Calculated properties

crystal	space group	theory	remark	highest optical phonon frequency at Γ [cm⁻¹]
ZrMoSi	I4/mmm	DFT (PBEsol)	without LO-TO splitting	361
Sr4OSe3	P4/mmm	SevenNet-0 (machine-learned potential)	without LO-TO splitting	300